Computed values

* Bi₂FeGaO₆ (P1, No. 1): r²SCAN+U bulk modulus 82 GPa
* Ba₄P₂O (Cmce, No. 64), (131) facet: DFT-r2SCAN surface energy 0.52 J/m²
* Y(NO₃)₃ (P2₁/c, No. 14): DFT-r2SCAN net moment 0.00 μB per atom
* BaLa2Y2O7 (Cmc21): DFT-HSE06 volume 16.5 Å³ per atom
* Pd₃Se₂ (R32, No. 155): DFT-r2SCAN net moment 0.00 μB per atom
* Ag₂PdO₂ (Immm, No. 71): HSEsol calculated band gap 1.02 eV
* Cd₂ZnSe₂S (Cmc2₁, No. 36): DD-RSH-CAM with spin-orbit coupling calculated band gap 2.50 eV
* Fe₅Co₃ (Im3̄m, No. 229): DFT-r2SCAN shear modulus 122 GPa, Young's modulus 306 GPa
* PrRhIn (P6̄2m, No. 189), (112̄1) facet: DFT-r2SCAN surface energy 1.05 J/m²
* CaLaMgTaO₆ (Pc, No. 7), (001) facet: DFT-r2SCAN surface energy 1.44 J/m²
* Bi3FeO7 (P21): r²SCAN+U largest atomic moment 3.90 μB, magnetisation 0.00 T, lead of parallel spins over the best other order -35 meV per magnetic atom
* RbYMnWO₆ (P2₁, No. 4): r²SCAN+U net moment 0.00 μB per atom